Simulation summary

1. Bi2PdO4 (I4cm), r2SCAN structure: PBEsol + Boltzmann transport with a constant mean free path (remark: the same calculation in r2SCAN missed its lab check; it has a gap, or nearly one, in some functional, so may be no metal) apparent Hall density at T = 295 K based on the magnitude of the average RH 1.05 ×10²² cm⁻³, μH/λ at 295 K (mean free path λ in nm) 1.12 cm2/V·s
2. polar Pca2₁ Hf₀.₅Zr₀.₅O₂ containing Sc on 6.25% of cation sites together with compensating O-site vacancies on 1.56% of O sites, (111) film with εxx = εyy = -1% in the film plane, one Hf₁₅Zr₁₅Sc₂O₆₃ SQS supercell, all polar units switched together via the tetragonal phase: DFT-r2SCAN (remark: not checked against measurements) activation barrier for ferroelectric switching 44.9 meV per formula unit, ΔE(reversed − initial), same dopant site occupancy 5.7 meV per formula unit, half of the polarisation reversal 2P_s along the c-axis 50.3 μC/cm²